Crystal	Space group	Case	Method	Remark	Hole mass (harmonic mean over directions) [m_e]
MgCdZn8O10	P3m1, #156	+2% uniaxial strain along [1-100], other dimensions held	DFT-PBEsol	doubtful: the gap is so narrow that the bands may be inverted	0.697
HfP2S6	Fdd2, #43	-	revPBE	-	1.753
GeSi2O6	C2/c, #15	-	DFT-PBE	-	2.243
Tl6SiGeF14	Cmmm, #65	-1.2% biaxial strain in the (100) plane	DFT (r2SCAN)	doubtful	1.184
La2Zr2O7	Fd-3m	-	DFT (LDA)	doubtful	0.801
cubic SrZrO3	Pm-3m, #221	at 7.5 GPa	LAK	doubtful	1.267
LaLuY2O6	Pm, #6	-3% uniaxial strain along [010]	WC	doubtful	1.082
ScYAl2O6	P4/mmm, #123	-	r2SCAN+rVV10	-	0.714
ScBiSb2Se6	-	sheet	GLLB-SC	-	1.016
Zn2STe	P-4m2, #115	-	rev-vdW-DF2	-	0.203
PbSc2B2O7	R32	-	DFT (LDA)	doubtful	6.512
Al5BN6	R3, #146	-	DFT-PBEsol	-	0.701